Simulation summary

C8H5NiS5 (P21), under an applied pressure of 3 GPa; rVV10; lowest optical phonon frequency at Γ (imaginary shown as negative) 30.24 cm^-1
intermetallic Ta5Au3 (P4/mmm); r2SCAN; density of states N(E) averaged over approximately E_F ± 0.2 eV 0.575 states/eV per atom
Ge7Si4C3 (R3m), biaxial ε_∥ = +2.4%, (0001) plane; r2SCAN; cell volume per atom 17.9 A^3/atom
La2GaTe (lanthanum gallium telluride) (R-3m); r2SCAN; E_form -1.19 eV/atom
BaMgC2N4 (R-3m); r2SCAN; cell volume per atom 15.2 A^3/atom
Ga4AlInN6 (gallium aluminum indium nitride) (Cmmm), +0.8% strain applied along the [001] axis; evGW0@r²SCAN; computed lowest direct band-gap energy E_dir 2.544 eV
LaAu2Si2 (lanthanum gold silicide) (P4/nmm); r2SCAN; second-order elastic constant C33 175.2 GPa; second-order elastic constant C44 50.58 GPa; ν (Hill average) 0.339; speed of sound (longitudinal, polycrystalline) 4.175 km/s; speed of sound (shear waves, polycrystal) 2.062 km/s; Debye temperature (elastic) 255.2 K
CdBi2S4 (cadmium bismuth sulfide) (R-3m), +0.75% strain applied along the [1-100] axis; HSE06+D3; computed bandgap 1.66 eV
LaInO3 (Pm-3m); RS-DDH; computed lowest direct band-gap energy E_dir 4.744 eV
Cs2ZnSi (cesium zinc silicide) (Cmcm), -3% (001) biaxial strain, out-of-plane dimension fixed; LDA; computed lowest direct band-gap energy E_dir 0.620 eV
calcium hexafluorosilicate (R-3); sX-LDA; computed lowest direct band-gap energy E_dir 10.37 eV; optical transition energy (median) 19.98 eV
BeZn4S5 (beryllium zinc sulfide) (R3m); mBEEF (remark: doubtful: it includes the strain energy of another functional's geometry); E_form -0.92 eV/atom
C7H6ClNO4S (P-1); HSE12; computed lowest direct band-gap energy E_dir 4.053 eV
tetragonal yttrium disilicide, biaxial ε_∥ = +3.6%, (001) plane; r²SCAN+D3(BJ) (remark: doubtful); strain energy per atom 4.697 meV per atom
potassium cyanide (R3m); LDA; E_form -0.25 eV/atom; vs measured: KCN (Fm-3m): formation enthalpy = -113 kJ/mol (298 K)
intermetallic NiCu9 (Cm), -3% strain applied along the [001] axis; r2SCAN; density of states N(E) averaged over approximately E_F ± 0.2 eV 0.356 states/eV per atom; strain energy per atom 4.196 meV per atom; uniaxial stress (tension positive) -3.625 GPa